{"compound": "LaTlS2", "space_group": "P2/m", "system": "ordered P2/m structure with 67% unlike-atom pairs", "method": "DFT-r2SCAN", "volume per atom [A^3/atom]": 27.1}
{"compound": "MgLa4Ag2Zn", "space_group": "R-3m", "method": "DFT-r2SCAN", "N(E) within ~0.2 eV of E_F [states/eV per atom]": 1.050, "shear modulus (VRH average) [GPa]": 12.44, "modulus of elasticity (Hill average) [GPa]": 34.26, "elastic modulus C11 [GPa]": 68.81, "elastic modulus C12 [GPa]": 44.17, "elastic modulus C13 [GPa]": 28.95}